Simulation summary

## Sc$_{3}$Cu$_{2}$ (110) surface (P4/mmm, tetragonal), 9.1 Å thick
r2SCAN results
near-Fermi-level density of states (DOS, window half-width ≈ 0.2 eV): 1.092 states/eV per atom

## Rb$_{2}$NaAlH$_{6}$ (Fm$\bar{3}$m, cubic), Ge substitutional on Al, site fraction 1/4
r2SCAN results
remark: doubtful
net spin magnetisation per cell: 0.481 μ_B
largest local spin magnetic moment μ$_{spin}$: 0.054 μ_B

## Ga$_{4}$AlAs$_{4}$Sb (R3m, rhombohedral)
LDA results
theoretical HOMO-LUMO gap: 0.000 eV

## In$_{2}$AlPSb$_{2}$ (P3m1, trigonal), Hg substitutional on In (site 3 of 4), site fraction 1/16
AM05 results
remark: doubtful: the moment doesn't fit the electron count, so bands are partly filled on this k-mesh
net spin magnetisation per cell: 0.726 μ_B
largest local spin magnetic moment μ$_{spin}$: 0.058 μ_B

## trigonal HfTaS2Se2 (P3m1), neutral S_Se defect (next to 3 Hf), 24-site supercell, all Δμ = 0 relative to the elemental phases
mBEEF results
remark: doubtful: it includes the strain energy of another functional's geometry
defect formation enthalpy ΔH$_{f}$: -0.60 eV

## Ca2VN3 (Cmc21), neutral N interstitial, 36-atom cell, from the pure elements
r2SCAN+rVV10 results
remark: doubtful: it includes the strain energy of another functional's geometry
defect formation enthalpy ΔH$_{f}$: 1.58 eV

## Cr$_{2}$MnZnF$_{8}$ (C2/m, monoclinic)
PBEsol results
remark: not the ground state
minimum optical phonon frequency ω$_{min}$ at the Γ point (imaginary modes negative): 60.13 cm-1

## AgAl$_{4}$ (I4/mmm, tetragonal), Li substitutional on Ag, site fraction 1/5
WC results
remark: doubtful
near-Fermi-level density of states (DOS, window half-width ≈ 0.4 eV): 0.335 states/eV per atom

## LiZn2AlO4 (I-42m), Pb substituting for Al, 1 in 5
r2SCAN+rVV10 results
energy of substitution: 6.85 eV

## BaMgAu (P$\bar{6}$m2, hexagonal)
PBEsol results
near-Fermi-level density of states (DOS, window half-width ≈ 0.4 eV): 0.714 states/eV per atom

## Mn2Ga2Ge (P-3m1)
PET-OMat-S (machine-learned potential) results
volume: 15.3 A^3/atom

## YNi4Sn6 (I-42m), (100) surface, 10.1 Å film
LDA results
surface energy: 1.05 J m-2